pristine (100) surface of TiN, full inhibitor layer of 1,3-diisopropylimidazol-2-ylidene (bound by IiPr → C9H15N2* + ½ H2), A = 1.78 nm², θ = 1.7 molecules nm⁻² / optB88-vdW//r2SCAN+rVV10 (remark: r2SCAN+rVV10 missed its lab check on layers' densities and losses; its electronic state is in doubt) / reaction energy per molecule, averaged over the layer: -1.59 eV
amorphous HfO2 with 6.7 OH per nm², full inhibitor layer of FC6H4NH2 (bound by FC6H4NH2 + OH* → C6H5NF* + H2O), 1.19 nm² cell, 3.3 molecules per nm² / r2SCAN+rVV10 (remark: this method missed its lab check on layers' densities and losses; one patch of a glass that a learned potential made) / reaction energy per molecule, averaged over the layer: 0.17 eV
bare TaN(100) (cubic, distorted), full inhibitor layer of acetic acid (bound by AcOH → C2H3O2* + ½ H2), A = 1.54 nm², θ = 5.2 molecules nm⁻² / optB88-vdW//r2SCAN+rVV10 (remark: r2SCAN+rVV10 missed its lab check on layers' densities and losses; its electronic state is in doubt; r2SCAN+rVV10's magnetism here may be an artefact) / reaction energy per molecule, averaged over the layer: -3.24 eV